Compound  System  Functional  Remark  Result
a free-standing (101) film of 3 cation layers cut from rutile (P42/mnm) GeO2  bare  HSE06 on r²SCAN+rVV10 geometries  not checked against measurements; it may have no barrier to the lower form; only metastable; the k-mesh can miss a band edge  electron affinity (from the bulk band edge, mean of both faces) 4.67 eV
clean Ru(0001) surface  dichlorobis(cyclopentadienyl)hafnium adsorbed on a full inhibitor layer of aniline (bound by aniline → C6H6N* + ½ H2; 1.9 per nm²), surface cell area 1.57 nm²  rev-vdW-DF2//r²SCAN+rVV10  not checked against measurements  molecular adsorption energy (negative if bound) -0.82 eV
gaseous Te(tBu)F  name: (tert-butyl)fluorotellurium  binary-encounter-Bethe (BEB) theory on Hartree-Fock orbitals with an ωB97M-V threshold  not checked against measurements  total electron-impact ionization cross section at 70 eV 15.8 Å²; total electron-impact ionization cross section at 100 eV 15.3 Å²; total electron-impact ionization cross section at 200 eV 12.2 Å²; total electron-impact ionization cross section at 500 eV 7.14 Å²; total electron-impact ionization cross section at 1000 eV 4.33 Å²
am-InGaZnO4  In atom (bonded to 6 O; 3.52 Å from the defect) at an O vacancy (charge +2; the missing O was bonded to 2 In, 1 Ga and 1 Zn; nearest metals Ga at 2.2 Å, Zn at 2.4 Å, In at 2.4 Å, In at 3.0 Å and Zn at 3.4 Å)  LAK on r²SCAN geometries  such values missed their lab check, which had only other elements; a learned potential made the glass  quadrupole coupling C_Q of ¹¹⁵In -146 MHz